Calculated properties

Pd2InGa (P63/mmc) by the RPA on formation and cohesion (on PBEsol's orbitals) (remark: from fcc In) → RPA-calculated E<sub>form</sub> -0.61 eV atom⁻¹